When the aqueous cleavage of the Ga-O bond of Ga(OH)2(H2O)-OZn(OH)(H2O)2 (a cluster model of an oxide of In, Ga, Zn or Sn, such as IGZO or ITO) by F⁻ (1 M etchant, 3 more waters treated explicitly, bond from the metal to the incoming group forms first) is calculated with ωB97M-V/SMD//B3LYP-D4 (remark: this method missed its lab check; includes the metal's uptake of water; the metal may hold too few waters; forms with a further bridge, which can be much lower, were left out), the Gibbs energy change ΔG for forming the prereaction complex from the separated reactants at 25 °C is 3.4 kJ mol⁻¹, the Gibbs free energy change at 25 °C from the separated reactants to transition state 1 (Ga-F bond-forming step) is 26.3 kJ mol⁻¹, the ΔG(separated reactants → intermediate) at 25 °C, with the bond still intact and a new ligand other than water on the metal is 4.1 kJ mol⁻¹, the ΔG$_{TS2}$ relative to the free reactants (Ga-O breaking, T = 25 °C) is 27.8 kJ mol⁻¹ and the ΔG$_{PC}$ relative to isolated reactants (T = 25 °C) is 21.5 kJ mol⁻¹.

We ran ωB97M-V/C-PCM//B3LYP-D4 on the aqueous cleavage of the Si-N bond of Si(NH2)(OH)2-N(SiH3)2 (a cluster model of silicon nitride) by HF with H3O⁺ (3 further explicit waters, etchant at 1 mol/L, its parts already together, associative path) (remark: this method missed its lab check) and found that its Gibbs energy change ΔG for forming the prereaction complex from the separated reactants at 25 °C is -15.5 kJ mol⁻¹, its free energy of TS1 (Si–F formation with H transfer) relative to the isolated reactants at 25 °C is -5.5 kJ mol⁻¹, its Gibbs free energy of the first intermediate (adduct) relative to the separated reactants at 25 °C is -42.1 kJ mol⁻¹, its G(TS2) − G(separated reactants) for H transfer at 25 °C is -8.4 kJ mol⁻¹, its second-intermediate free energy referenced to the free reactants (adduct, 25 °C) is -61.1 kJ mol⁻¹ and its relative Gibbs energy of TS3 (Si-N scission, 25 °C, separated reactants = 0) is -49.5 kJ mol⁻¹.

We ran r2SCAN-D4/SMD//B3LYP-D4 on the breaking of the Si–O linkage by the HF$_2$⁻ ion in water for phosphosilicate glass modeled as the SiF$_3$-OPO(OH)$_2$ cluster (3 extra explicit H2O, [etchant] = 1 M, associative pathway) (remark: this method missed its lab check) and found that its Gibbs energy change ΔG for forming the prereaction complex from the separated reactants at 25 °C is -31.3 kJ mol⁻¹, its free energy of TS1 (Si–O formation with H transfer) relative to the isolated reactants at 25 °C is -21.8 kJ mol⁻¹, its Gibbs free energy of the first intermediate (adduct) relative to the separated reactants at 25 °C is -52.3 kJ mol⁻¹, its ΔG(TS2, 2 H transfers) vs. separated reactants at 25 °C is -47.5 kJ mol⁻¹, its second-intermediate free energy referenced to the free reactants (adduct, 25 °C) is -58.5 kJ mol⁻¹ and its Gibbs free energy of the third transition state (Si–F bond formation with 3 H transfers) relative to the separated reactants at 25 °C is -47.3 kJ mol⁻¹.

We ran ωB97M-V/C-PCM//B3LYP-D4 on H$_3$O⁺-assisted hydrolysis of In(OH)$_2$(H$_2$O)–OIn(OH)$_2$(H$_2$O) (a cluster mimicking In$_2$O$_3$) at the In–O bond in water (3 extra explicit H2O, [etchant] = 1 M, hydrolysis pathway) (remark: this method missed its lab check; includes the metal's uptake of water; the metal may hold too few waters; forms with a further bridge, which can be much lower, were left out) and found that its Gibbs energy change ΔG for forming the prereaction complex from the separated reactants at 25 °C is -97.1 kJ mol⁻¹, its free energy barrier to In–O bond breaking measured from the isolated reactants at 25 °C is -31.4 kJ mol⁻¹ and its ΔG$_{PC}$ relative to isolated reactants (T = 25 °C) is -47.4 kJ mol⁻¹.

We ran LC-ωPBE-D3(BJ)/SMD//B3LYP-D4 on H$_3$O⁺-assisted hydrolysis of GaCl$_2$(H$_2$O)–AsH$_2$ (a cluster mimicking GaAs) at the Ga–As bond in water (3 extra explicit H2O, [etchant] = 1 M, hydrolysis pathway) (remark: this method missed its lab check; includes the metal's uptake of water; the metal may hold too few waters) and found that its Gibbs energy change ΔG for forming the prereaction complex from the separated reactants at 25 °C is 26.5 kJ mol⁻¹, its G(TS1) − G(separated reactants) for H transfer at 25 °C is 51.1 kJ mol⁻¹, its ΔG(intermediate) vs. separated reactants (bond intact, no new ligand on the metal except H2O, 25 °C) is 13.1 kJ mol⁻¹ and its ΔG$_{PC}$ relative to isolated reactants (T = 25 °C) is 11.8 kJ mol⁻¹.

We ran r2SCAN-D4/SMD//B3LYP-D4 on the Si-Sn oxidation reaction of Si(OH)$_3$-SnH$_3$ (a molecular model of SiGeSn) with aqueous peroxyacetic acid (stepwise oxidative pathway, 1 M etchant, 3 added explicit waters) (remark: this method missed its lab check) and found that its Gibbs energy change ΔG for forming the prereaction complex from the separated reactants at 25 °C is 8.7 kJ mol⁻¹, its Gibbs free energy change at 25 °C from the separated reactants to transition state 1 (Si-O bond-forming step) is 64.2 kJ mol⁻¹, its Gibbs free energy of the first intermediate (adduct) relative to the separated reactants at 25 °C is 48.8 kJ mol⁻¹, its free-energy change from the separated reactants to the second transition state (Si–Sn bond scission accompanied by hydrogen transfer) at 25 °C is 46.7 kJ mol⁻¹, its G$_{rel}$ of intermediate 2 after bond scission and attachment of a new group to the center (25 °C, reference: separated reactants) is 9.3 kJ mol⁻¹ and its Gibbs energy of the third transition state relative to the separated reactants (Sn-O forms and O-O breaks, 25 °C) is 13.5 kJ/mol.

When the aqueous cleavage of the Si-O bond of Si(NHSiH3)2(OH)-OSiH3 (a cluster model of silicon oxynitride) by F⁻ (3 further explicit waters, etchant at 1 mol/L, associative path) is calculated with ωB97M-V/C-PCM//B3LYP-D4 (remark: this method missed its lab check), the Gibbs energy change ΔG for forming the prereaction complex from the separated reactants at 25 °C is 20.7 kJ mol⁻¹, the Gibbs free energy change at 25 °C from the separated reactants to transition state 1 (Si-F bond-forming step) is 42.8 kJ mol⁻¹, the ΔG(INT) vs. separated reactants (adduct, 25 °C) is 17.2 kJ mol⁻¹, the ΔG$_{TS2}$ relative to the free reactants (Si-O breaking, T = 25 °C) is 63.2 kJ mol⁻¹ and the ΔG$_{PC}$ relative to isolated reactants (T = 25 °C) is 37.1 kJ mol⁻¹.

When the aqueous Ge(OH)$_2$F-OSiH$_3$ + HF reaction (Ge–O cleavage, SiGe oxide cluster model) (3 extra explicit H2O, [etchant] = 1 M, associative pathway) is calculated with PBE0-D3(BJ)/SMD//B3LYP-D4 (remark: this method missed its lab check), the Gibbs energy change ΔG for forming the prereaction complex from the separated reactants at 25 °C is 13.7 kJ mol⁻¹, the free energy of TS1 (Ge–F formation with H transfer) relative to the isolated reactants at 25 °C is 25.0 kJ mol⁻¹, the Gibbs free energy of the first intermediate (adduct) relative to the separated reactants at 25 °C is 1.4 kJ mol⁻¹, the ΔG$_{TS2}$ (Ge-O bond forming + H transfer, T = 25 °C, relative to the free reactants) is 27.7 kJ mol⁻¹, the second-intermediate free energy referenced to the free reactants (adduct, 25 °C) is 12.7 kJ mol⁻¹ and the Gibbs free energy of the third intermediate (adduct) relative to the separated reactants at 25 °C is 36.8 kJ mol⁻¹.

When Ge-Ge bond breaking by HF in aqueous germanium etching (cluster model GeH(GeH$_3$)$_2$-GeH$_3$) (3 extra explicit H2O, [etchant] = 1 M, direct route, no adduct) is calculated with ωB97M-V/SMD//B3LYP-D4 (remark: this method missed its lab check), the Gibbs energy change ΔG for forming the prereaction complex from the separated reactants at 25 °C is 27.0 kJ mol⁻¹, the ΔG$_{TS}$ vs. isolated reactants (Ge–F formation + Ge–Ge scission + 4 H transfers, T = 25 °C) is 164.5 kJ mol⁻¹ and the ΔG$_{PC}$ relative to isolated reactants (T = 25 °C) is 38.5 kJ mol⁻¹.

When aqueous-phase Si–N bond cleavage by H2O in the silicon nitride model cluster Si(NH$_2$)$_2$F-NHSiH$_3$ (associative mechanism, in pure water, 6 extra water molecules treated explicitly) is calculated with PBE0-D3(BJ)/SMD//B3LYP-D4 (remark: this method missed its lab check), the Gibbs energy change ΔG for forming the prereaction complex from the separated reactants at 25 °C is 8.7 kJ mol⁻¹, the Gibbs free energy change at 25 °C from the separated reactants to transition state 1 (Si-O bond-forming step) is 40.1 kJ mol⁻¹, the Gibbs free energy of the first intermediate (adduct) relative to the separated reactants at 25 °C is 29.1 kJ mol⁻¹, the second-intermediate free energy referenced to the free reactants (adduct, 25 °C) is 46.0 kJ mol⁻¹, the Gibbs free energy of the third intermediate (adduct) relative to the separated reactants at 25 °C is -31.5 kJ mol⁻¹ and the free energy of the H-transfer transition state TS4 relative to the isolated reactants at 25 °C is 18.1 kJ mol⁻¹.

When the Si etch reaction in which HO$_2$⁻(aq) cleaves the Si-Si bond of the model cluster Si(SiH$_3$)(OH)$_2$-SiH$_3$ and retains its own O-O bond (3 extra explicit H2O, [etchant] = 1 M, associative pathway) is calculated with LC-ωPBE-D3(BJ)/SMD//B3LYP-D4 (remark: this method missed its lab check), the Gibbs energy change ΔG for forming the prereaction complex from the separated reactants at 25 °C is -12.4 kJ mol⁻¹, the Gibbs free energy change at 25 °C from the separated reactants to transition state 1 (Si-O bond-forming step) is 19.7 kJ mol⁻¹, the ΔG(INT) vs. separated reactants (adduct, 25 °C) is 8.7 kJ mol⁻¹, the TS2 free energy referenced to the infinitely separated reactants (Si–Si bond rupture and H transfer, 25 °C) is 34.4 kJ mol⁻¹ and the ΔG$_{PC}$ relative to isolated reactants (T = 25 °C) is -93.9 kJ mol⁻¹.

When the GeF$_3$-OSiH$_3$ + H$_3$O⁺ acid hydrolysis reaction (aqueous, Ge-O cleavage, SiGe oxide cluster model) (3 further explicit waters, etchant at 1 mol/L) is calculated with LC-ωPBE-D3(BJ)/SMD//B3LYP-D4 (remark: this method missed its lab check), the Gibbs energy change ΔG for forming the prereaction complex from the separated reactants at 25 °C is 44.2 kJ mol⁻¹ and the ΔG$_{PC}$ relative to isolated reactants (T = 25 °C) is 2.6 kJ mol⁻¹.